First-principles data

Compound  Space group  Case  Functional  Remark  Result
NiMo17N36  R3m  -  r²SCANh  -  E_f -0.3 eV per atom
PtGe2  Pnnm  (101) surface  DFT (r2SCAN)  -  surface energy γ 1.0 J/m2
LaGaTeO6  P-31c  -  DD-r²SCANH with spin-orbit coupling  -  calculated VBM–CBM gap 6.7 eV
CsCl-type CaPd  -  -  DFT (r2SCAN)  -  volume per atom 22 Å^3/atom
Ba2SrUO6  R-3  -  derived from a search for surface states (r²SCAN)  may differ on a face or cut of like energy  surface band gap as a percentage of the bulk gap at the semi-local level 78 %
PrAl2Si2 (0001) surface  P-3m1  -  DFT-PBEsol  -  surface energy γ 1.0 J/m2
Ti8W2Ir  C2/m  -  DFT (r2SCAN)  -  G-modulus 61 GPa; elastic modulus 163 GPa
GeAs4Se8  F-43m  -  the study of doping limits (r²SCAN+rVV10, against HSE06's band edges)  -  E_CBM − E_pin for n-type doping 0.15 eV; p-type Fermi-level pinning energy above the valence-band maximum -0.02 eV
MnIr7  Fm-3m  -  DFT (r2SCAN)  -  average energy of a set of vacancies 1.74 eV
Mg2Co3Si  P63/mmc  (10-12) surface  DFT (r2SCAN)  -  surface energy γ 1.8 J/m2
TlV3O8  P21/m  -  hybrid DFT (HSE06)  -  calculated VBM–CBM gap 3.4 eV
ZnInGeAs3  I-42d  -  r²SCAN+rVV10  -  K0 67 GPa
NaAgBi  P-6m2  -  r²SCAN+rVV10  -  G-modulus 18 GPa; elastic modulus 47 GPa
rubidium hexafluorocobaltate(III)  Fm-3m  -  r²SCAN+rVV10  -  net magnetic moment μ 0.0 μ_B/atom
Sb3Te4  R-3m  -  RPBE  on (0001)  RPBE electric double-layer capacitance 14.4 μF/cm²; PZC (RPBE) -0.55 V
Mn4RuSi3  P-31m  -  DFT (r2SCAN)  -  highest magnetic moment on any atom 3.37 μ_B; saturation magnetic polarisation Js 1.46 T; magnitude of the spin polarization at the Fermi level 20 %; energy by which FM order is favored over the best competing order 26 meV per magnetic atom